Simulation summary

(101) Y₅Ru₄Ni surface (#123), 13.2 Å thick by r2SCAN+rVV10 => surface energy 2.2 J/m²
HfTi2VO8 (Immm), (010) surface, 9.8 Å film by DFT-HSE06 (remark: doubtful: it includes the strain energy of another functional's geometry) => surface energy 0.6 J/m²
Ca2ZrO4 (Pbam), (100) surface, 14.2 Å film by HISS (remark: doubtful: it includes the strain energy of another functional's geometry) => surface energy 1.5 J/m²
(001) Mg₅Rh₄Ga₂ surface (#2), 7.5 Å thick by DFT (LDA) (remark: doubtful: it includes the strain energy of another functional's geometry) => surface energy 1.9 J/m²
HfTi2C3 (I4/mmm), (110) surface, 13.3 Å film by BEEF-vdW (remark: doubtful: it includes the strain energy of another functional's geometry) => surface energy 1.6 J/m²
(11-20) Rh₄Co surface (#166), 7.9 Å thick by DFT (LDA) (remark: doubtful: it includes the strain energy of another functional's geometry) => surface energy 3.0 J/m²
(010) Y₇Pd₂S₂ surface (#44), 7.4 Å thick by DFT-HSE06 (remark: doubtful: it includes the strain energy of another functional's geometry) => surface energy 1.4 J/m²
Ti3Pd4In2 (P-3m1), (10-10) surface, 3.8 Å film by DFT-r2SCAN => surface energy 1.5 J/m²
(010) La₃NPSb surface (#11), 12.9 Å thick by SevenNet-l3i5 (machine-learned potential) => surface energy 0.9 J/m²
(101) FeIr₃Ga₂ surface (#123), 8.5 Å thick by DFT-HSE06 (remark: doubtful: it includes the strain energy of another functional's geometry) => surface energy 2.4 J/m²
(100) TiIrAu surface (#12), 13.1 Å thick by DFT-PBEsol => surface energy 2.2 J/m²
MgLaIr2Ge2 (P-3m1), (10-10) surface, 7.5 Å film by DFT-HSE06 (remark: doubtful: it includes the strain energy of another functional's geometry) => surface energy 1.7 J/m²
(11-20) ordered LaTe₀.₇₅S₀.₂₅ surface (#166), 10.9 Å thick by PET-OMat-S (machine-learned potential) => surface energy 0.7 J/m²
CuGaGe (F-43m), (110) surface, 8.2 Å film by DFT-HSE06 (remark: doubtful: it includes the strain energy of another functional's geometry) => surface energy 0.7 J/m²
YSO (Cmce), (110) surface, 10.2 Å film by DFT-PBEsol => surface energy 1.2 J/m²
(10-11) Fe₈Al₃ surface (#166), 3.4 Å thick by DFT-r2SCAN (remark: doubtful: it includes the strain energy of another functional's geometry) => surface energy 2.4 J/m²
(10-10) HfCoAl surface (#189), 5.9 Å thick by r2SCAN+rVV10 => surface energy 2.6 J/m²
Al5P4Sb (Cm), (010) surface, 5.9 Å film by HSE12s (remark: doubtful: it includes the strain energy of another functional's geometry) => surface energy 0.9 J/m²
(10-10) Ti₃MoRh₂ surface (#164), 7.5 Å thick by PET-OMat-S (machine-learned potential) => surface energy 2.3 J/m²
CaSb (R3m), (11-20) surface, 9.7 Å film by r2SCAN+SOC (remark: doubtful: it includes the strain energy of another functional's geometry) => surface energy 0.7 J/m²
(110) Sc₂NiAg surface (#123), 4.5 Å thick by r2SCAN+rVV10 => surface energy 1.4 J/m²
(101) FeCo₂Al₃ surface (#123), 5.4 Å thick by EAM (force field) => surface energy 1.4 J/m²
MoRh2 (Pnma), (001) surface, 12.3 Å film by DFT-r2SCAN => surface energy 3.0 J/m²
(110) Ni₄CuAl₃ surface (#123), 4.1 Å thick by DFT-PBEsol => surface energy 1.9 J/m²